formula, space group, case, method, remark, result, measured
AlGa2NSb2, No. 119, +2% (110) biaxial strain, PBE, -, density of states within about 0.2 eV of the Fermi energy 0.353 states/eV per atom; elastic strain energy 3.893 meV atom⁻¹; ⟨σ∥⟩ (tension positive) 1.348 GPa, -
Pb4InTe5, No. 139, -, PBEsol, "doubtful: the k-mesh, or the interpolation on it, may be too coarse", density of states within about 0.2 eV of the Fermi energy 0.162 states/eV per atom, -
ordered TiGe0.25Si0.75, No. 146, -, vdW-DF-C09, -, density of states within about 0.2 eV of the Fermi energy 0.726 states/eV per atom, -
CaMgHf2P4, P4/mmm, +4.5% shear strain between [110] and [001], r2SCAN, -, density of states within about 0.2 eV of the Fermi energy 0.193 states/eV per atom; elastic strain energy 6.322 meV atom⁻¹; shearing stress (τ) 2.351 GPa, -
Co6NbTi, No. 123, -2% uniaxial strain parallel to [001], PBEsol, -, density of states within about 0.2 eV of the Fermi energy 1.090 states/eV per atom; elastic strain energy 3.427 meV atom⁻¹; stress along the uniaxial loading direction (positive for tension) -4.611 GPa, -
InCo2Sb, No. 4, +0.75% uniaxial strain parallel to [001], r2SCAN, "doubtful: the average over energy may be far from the value at the Fermi level itself, and can even change the other way", density of states within about 0.2 eV of the Fermi energy 0.561 states/eV per atom, -
PdCo, No. 166, +2% uniaxial strain parallel to [0001], PBE, -, density of states within about 0.2 eV of the Fermi energy 1.075 states/eV per atom; mean magnitude of the group velocity on the Fermi surface 3.644 10⁵ m/s; spin polarisation in the vicinity of the Fermi level -72.51 %; highest spin moment of any atom 1.976 μB, "unstrained PdCo (phase not stated): ordered moment = 2 μB (for Co, neutron diffraction)"
Eu3GaO, Pm-3m, +1.5% uniaxial strain along [111], PBE, doubtful, density of states within about 0.2 eV of the Fermi energy 2.000 states/eV per atom; spin polarisation in the vicinity of the Fermi level 55.66 %, -
WMoN2, P-3m1, -, PBE, -, density of states within about 0.2 eV of the Fermi energy 0.454 states/eV per atom; mean magnitude of the group velocity on the Fermi surface 7.194 10⁵ m/s, -
Ca2N, No. 166, -, PBEsol, -, density of states within about 0.2 eV of the Fermi energy 0.300 states/eV per atom; mean magnitude of the group velocity on the Fermi surface 4.627 10⁵ m/s, -
Al2Cu3Ag3, No. 166, -, LDA, -, density of states within about 0.2 eV of the Fermi energy 0.275 states/eV per atom, -
Co3PtSiGe3, No. 6, -, SCAN, -, density of states within about 0.2 eV of the Fermi energy 0.355 states/eV per atom, -
C54 TiSi2, -, "+2.25% [010] uniaxial strain, lateral dimensions fixed", PBEsol, -, density of states within about 0.2 eV of the Fermi energy 0.370 states/eV per atom; elastic strain energy 6.747 meV atom⁻¹; stress along the uniaxial loading direction (positive for tension) 6.989 GPa, -
V2ScN2I, No. 187, -, PBEsol, -, density of states within about 0.2 eV of the Fermi energy 0.701 states/eV per atom, -
C16 Zr2Ni, I4/mcm, -0.8% biaxial strain in the (001) plane, WC, -, density of states within about 0.2 eV of the Fermi energy 1.067 states/eV per atom, -
Si4C3Ge, Cm, -, PBEsol, -, density of states within about 0.2 eV of the Fermi energy 0.111 states/eV per atom, -